| compound | space group | system | theory | remark | result |
|---|---|---|---|---|---|
| Al1 Ru1 | Pm$\bar{3}$m | Cu-C pair (Cu on Ru's site and interstitial C), CsCl type structure, 108-site supercell | PBEsol on rescaled r²SCAN geometries | not checked against measurements | E$_{bind}$ for the most energetically favourable geometry found (positive if bound) -0.070 eV |
| the intermediate in the aqueous oxidation of the Si-Si bond of SiF3-Si(SiH3)(GeH3)2 (a cluster model of SiGe) by H2O2 | - | 3 further explicit waters, etchant at 1 mol/L, multistep oxidation; at this point: adduct | ωB97M-V/SMD//B3LYP-D4 | - | Wiberg bond index of the Si–Si bond to the leaving group 0.83; net atomic charge of the silicon centre from intrinsic atomic orbitals 1.68 e; IAO charge on the leaving Si -0.19 e; Wiberg bond order of the new Si–O bond 0.52 |
| 4-atom Fe cluster on the Rh(111) surface | - | unreacted with the surface | DFT (PBEsol) | the same calculation in r2SCAN+rVV10 missed its lab check | energy of the non-flat (heaped or upright) geometry referenced to the flat-lying geometry 1.06 eV |
| beta-Ga$_{2}$O$_{3}$ | C2/m | strontium at the gallium position (Sr$_{Ga}$), charge +2, spin 3/2, on the Ga site with 6 O at a mean 2.00 Å, about Cs symmetry, nucleus: O with 2 Ga at 1.87 Å and 1 Sr at 2.34 Å, 3.82 Å from the atom with the most spin | PBEsol on HSE06 geometries | a lower, rearranged state exists; a state with opposed spins is lower; the ground state is unsure; the sign means little, as η is near 1 | e²qQ/h for ¹⁷O -4.98 MHz |